Task: estimate the vdW-DF2 result for WVS2Se2 [P3m1].
Answer: density of states at the Fermi level 0.229 states/eV per atom, spin polarisation near the Fermi level -75.47 % and largest spin moment on one atom 0.955 μB